| Formula | Space group | Functional | Result |
|---|---|---|---|
| Rh3Ba2O9 | I23 | r2SCAN meta-GGA | PDOS(EF) of barium 5d orbitals per eV per atom of Ba 0.051; PDOS(EF) of rhodium 4d orbitals per eV per atom of Rh 0.90; PDOS(EF) of oxygen 2p orbitals per eV per atom of O 0.29 |
| V4CrFe | P4/mmm | r2SCAN meta-GGA | PDOS(EF) of vanadium 3d orbitals per eV per atom of V 0.65; PDOS(EF) of chromium 3d orbitals per eV per atom of Cr 0.61; PDOS(EF) of iron 3d orbitals per eV per atom of Fe 0.23 |
| Th2CP | R-3m | r2SCAN meta-GGA | PDOS(EF) of thorium 6d orbitals per eV per atom of Th 0.47; PDOS(EF) of thorium 5f orbitals per eV per atom of Th 0.21; PDOS(EF) of carbon 2p orbitals per eV per atom of C 0.12; PDOS(EF) of phosphorus 3p orbitals per eV per atom of P 0.12 |
| AuLa3N | Ima2 | r2SCAN+rVV10 | PDOS(EF) of lanthanum 5d orbitals per eV per atom of La 0.77; PDOS(EF) of lanthanum 4f orbitals per eV per atom of La 0.065; PDOS(EF) of gold 5d orbitals per eV per atom of Au 0.10; PDOS(EF) of nitrogen 2p orbitals per eV per atom of N 0.057 |
| Sn3Ba5 | I4/mcm | r2SCAN meta-GGA | PDOS(EF) of barium 5d orbitals per eV per atom of Ba 0.16; PDOS(EF) of tin 5s orbitals per eV per atom of Sn 0.010; PDOS(EF) of tin 5p orbitals per eV per atom of Sn 0.18 |
| Al2ZnAg2 | C2/c | r2SCAN meta-GGA | PDOS(EF) of silver 4d orbitals per eV per atom of Ag 0.046; PDOS(EF) of zinc 3d orbitals per eV per atom of Zn 0.008; PDOS(EF) of aluminum 3p orbitals per eV per atom of Al 0.26 |
| GaInAu | F-43m | r2SCAN meta-GGA | PDOS(EF) of gold 5d orbitals per eV per atom of Au 0.075; PDOS(EF) of indium 5s orbitals per eV per atom of In 0.093; PDOS(EF) of indium 5p orbitals per eV per atom of In 0.26; PDOS(EF) of gallium 4s orbitals per eV per atom of Ga 0.082; PDOS(EF) of gallium 4p orbitals per eV per atom of Ga 0.32 |
| Bi3YLa3 | P213 | r2SCAN+rVV10 | PDOS(EF) of lanthanum 5d orbitals per eV per atom of La 0.86; PDOS(EF) of lanthanum 4f orbitals per eV per atom of La 0.069; PDOS(EF) of yttrium 4d orbitals per eV per atom of Y 0.73; PDOS(EF) of bismuth 6s orbitals per eV per atom of Bi 0.007; PDOS(EF) of bismuth 6p orbitals per eV per atom of Bi 0.063 |